Simulation summary

Nb2IrPdSi2 (space group Pmc21), Ge_Si (site 1 of 2), 1 out of 8
functional: r²SCAN
cell parameter a: 3.794 Å
length of lattice vector b: 7.372 Å
cell length c: 6.437 Å
⟨d⟩ from the doped site to its 9 NNs: 2.624 Å
per-atom volume change ΔV/V0: 0.660 %

HfZrCr4 (space group F-43m), Sc_Hf, 1 out of 4
functional: r²SCAN
cell parameter a: 7.081 Å
⟨d⟩ from the doped site to its 16 NNs: 2.971 Å
per-atom volume change ΔV/V0: 0.016 %

tetragonal Cu3AsS4
functional: r²SCAN
cell parameter a: 5.259 Å
cell length c: 10.48 Å
measured: a = 5.289, c = 10.44 Å (luzonite)

ScTaFe4 (space group F-43m)
functional: r²SCAN
cell parameter a: 6.941 Å